Simulation summary

Compound	Symmetry	System	Theory	Remark	Result
rhombohedral WIn₆O₁₂	No. 148	-3.6% axial strain along [0001] at fixed cross-section	SevenNet-0 (machine-learned potential)	-	energy relative to the unstrained structure 13.70 meV/atom; tension-positive uniaxial stress -9.911 GPa
rhombohedral ZnMgSeTe	No. 160	ε_biax = +1.6% in the (0001) plane, all other strains zero	GGA-PBEsol	-	energy relative to the unstrained structure 4.248 meV/atom; average in-plane normal stress (+ tensile, − compressive) 1.774 GPa
zincblende Si₀.₅Ge₀.₅	No. 216	sheared by +4.5% between the [001] and [110] axes	SevenNet-l3i5 (machine-learned potential)	-	energy relative to the unstrained structure 6.261 meV/atom; τ_shear 2.033 GPa
Cs2AgBiCl6 double perovskite	Fm-3m	-2.4% biaxial strain in the (001) plane, other dimensions held	mBEEF	-	energy relative to the unstrained structure 8.255 meV/atom; average in-plane normal stress (+ tensile, − compressive) -1.603 GPa
monoclinic Pb₃S₂Se	No. 15	-2.4% (001) biaxial strain	PET-OMat-S (machine-learned potential)	-	energy relative to the unstrained structure 6.416 meV/atom; average in-plane normal stress (+ tensile, − compressive) -1.551 GPa
trigonal MoTiSSe₃	No. 156	-0.8% (0001) biaxial strain	GFN1-xTB (tight binding)	doubtful: it relaxed to a cell whose proportions differ from the given one's by over 8%	energy relative to the unstrained structure 1.031 meV/atom; average in-plane normal stress (+ tensile, − compressive) -1.224 GPa
wurtzite InN	P63mc	-1.6% uniaxial strain along [11-20]	AM05	-	energy relative to the unstrained structure 1.881 meV/atom; tension-positive uniaxial stress -2.424 GPa
orthorhombic Ba₄P₂O	No. 64	-1% (001) biaxial strain	PET-MAD-S 1.6 (machine-learned potential)	-	energy relative to the unstrained structure 1.154 meV/atom; average in-plane normal stress (+ tensile, − compressive) -0.583 GPa
triclinic TiTeSe₂S₂	No. 2	+3.6% (100) biaxial strain	DFT-LDA	-	energy relative to the unstrained structure 14.82 meV/atom; average in-plane normal stress (+ tensile, − compressive) 2.704 GPa
trigonal ZrP₂O₆F₂	No. 164	ε_biax = +3% in the (0001) plane, all other strains zero	SevenNet-0+D3(BJ) (machine-learned potential)	-	energy relative to the unstrained structure 16.22 meV/atom; average in-plane normal stress (+ tensile, − compressive) 6.055 GPa
rhombohedral ordered MgSe₀.₅Te₀.₅	No. 160	-1.2% (0001) biaxial strain	PET-OMat-S (machine-learned potential)	-	energy relative to the unstrained structure 1.933 meV/atom; average in-plane normal stress (+ tensile, − compressive) -0.826 GPa
rhombohedral ordered HgSe₀.₈Te₀.₂	No. 160	-1.2% axial strain in the [0001] direction	GGA-PBEsol	-	energy relative to the unstrained structure 0.767 meV/atom; tension-positive uniaxial stress -0.686 GPa
tetragonal ordered Ga₀.₅Al₀.₅N	No. 115	-0.8% (001) biaxial strain	GGA-PBEsol	-	energy relative to the unstrained structure 1.200 meV/atom; average in-plane normal stress (+ tensile, − compressive) -2.153 GPa
tetragonal PdLaGe₂Si	No. 107	-2% (100) biaxial strain	GGA-PBEsol	doubtful	energy relative to the unstrained structure 6.417 meV/atom
tetragonal AlInMgSe₄	No. 82	ε_biax = +1.5% in the (110) plane, all other strains zero	GGA-PBEsol	-	energy relative to the unstrained structure 2.747 meV/atom; average in-plane normal stress (+ tensile, − compressive) 1.067 GPa
wurtzite zinc telluride	No. 186	+1.5% axial strain in the [11-20] direction	GGA-PBEsol	-	energy relative to the unstrained structure 1.150 meV/atom; tension-positive uniaxial stress 0.948 GPa
ScZrCoZn	P4mm	+3% shear strain between [001] and [100]	PET-OMat-S (machine-learned potential)	-	energy relative to the unstrained structure 1.905 meV/atom; τ_shear 1.182 GPa
tetragonal HgAg₂GeTe₄	No. 82	-1.5% (001) biaxial strain	GGA-PBEsol	-	energy relative to the unstrained structure 1.785 meV/atom; average in-plane normal stress (+ tensile, − compressive) -0.629 GPa
monoclinic Ga₃InAs₃N	No. 6	+1.2% axial strain in the [001] direction	PET-MAD-S 1.6 (machine-learned potential)	-	energy relative to the unstrained structure 1.057 meV/atom; tension-positive uniaxial stress 1.370 GPa
rhombohedral AlGaPAs	No. 160	-1% axial strain in the [0001] direction	PET-MAD-S 1.6+D3(BJ) (machine-learned potential)	-	energy relative to the unstrained structure 0.907 meV/atom; tension-positive uniaxial stress -1.392 GPa
Cd2SeTe	P-4m2	-1.5% uniaxial strain along [001]	r²SCAN	-	energy relative to the unstrained structure 0.548 meV/atom; tension-positive uniaxial stress -0.338 GPa
trigonal Hg₅CdTe₆	No. 156	-0.8% axial strain in the [0001] direction	HSE	-	energy relative to the unstrained structure 0.332 meV/atom; tension-positive uniaxial stress -0.386 GPa
BeZn4S5	I-4m2	-1.2% biaxial strain in the (001) plane	PET-OMAD-S+D3(BJ) (machine-learned potential)	-	energy relative to the unstrained structure 1.678 meV/atom; average in-plane normal stress (+ tensile, − compressive) -1.287 GPa
tetragonal Si₇C	No. 115	-1.6% (110) biaxial strain	HSE	-	energy relative to the unstrained structure 6.275 meV/atom; average in-plane normal stress (+ tensile, − compressive) -3.664 GPa
anti-ThCr2Si2-type BiLa₂O₂	-	sheared by +2.25% between the [001] and [100] axes	PET-OMAD-S (machine-learned potential)	-	energy relative to the unstrained structure 0.481 meV/atom; τ_shear 0.350 GPa
trigonal Mg₂SiO₄ (dimagnesium silicate)	No. 164	+2.4% axial strain in the [1-100] direction	r²SCAN	-	energy relative to the unstrained structure 2.441 meV/atom; tension-positive uniaxial stress 3.000 GPa
RbLaSnBr6	P312	+2% biaxial strain in the (11-20) plane	PET-OMat-S (machine-learned potential)	-	energy relative to the unstrained structure 1.179 meV/atom; average in-plane normal stress (+ tensile, − compressive) 0.214 GPa
YRu2GeSi	I4mm	+3% biaxial strain in the (001) plane, other dimensions held	PET-OMat-S (machine-learned potential)	-	energy relative to the unstrained structure 30.75 meV/atom; average in-plane normal stress (+ tensile, − compressive) 8.935 GPa
tetragonal CuAu₃	No. 139	+1.2% (100) biaxial strain	PET-OMAD-S (machine-learned potential)	-	energy relative to the unstrained structure 0.854 meV/atom; average in-plane normal stress (+ tensile, − compressive) 0.701 GPa
cubic Pb₅Sn₃Rh₄	No. 215	+2.4% axial strain in the [110] direction	r²SCAN+rVV10+SOC	-	energy relative to the unstrained structure 1.136 meV/atom; tension-positive uniaxial stress 1.062 GPa
rhombohedral ordered Mg₀.₅Cd₀.₅S	No. 160	+1% axial strain along [0001] at fixed cross-section	GGA-PBEsol	-	energy relative to the unstrained structure 0.537 meV/atom; tension-positive uniaxial stress 0.928 GPa
hexagonal AgBaP	No. 187	-1.5% axial strain in the [0001] direction	GGA-PBEsol	-	energy relative to the unstrained structure 1.576 meV/atom; tension-positive uniaxial stress -1.296 GPa